The etch step (*Si)2(*SiH)Si(OH) + H2O(g) + NH3(g) → (*Si)(*SiH)Si(OH)2 + *SiH + NH3(g) (H2O breaking the Si-Si back bond, with NH3 as the proton's relay) on silicon (100) surface in the 2×1 reconstruction with one hydrogen atom at each end of every dimer (1.18 nm² slab model) was studied in r²SCAN+rVV10 (remark: this method missed its lab check on barriers; a higher saddle may lie on the way; the saddle covers only a later part of the step), where its Ea (from the adsorbed state) equals 1.43 eV and its ETS (relative to separated reactants) equals 0.33 eV.

Within ωB97M-V//r²SCAN+rVV10, the etch step (*O)2SiF2 + HF(g) → (*O)SiF3 + *OH (HF breaking the Si-O back bond, with a neighbouring group of the surface as the proton's relay; once the site has reacted with 1 HF) on amorphous SiO2 with 4.1 OH per nm² (at a site where one Si atom starts bonded to F at 1.57, F at 1.57, O at 1.61, O at 1.61 Å, 1.45 nm² cell) (remark: r2SCAN+rVV10 missed its lab check on barriers; a higher saddle may lie on the way; one patch of a glass that a learned potential made; one site of one small amorphous model; the surface is metastable, as it has a lower form) is found to have an Ea from the adsorbed state of 1.78 eV, an ETS relative to the separated reactants of 1.05 eV and a reverse barrier of 1.63 eV.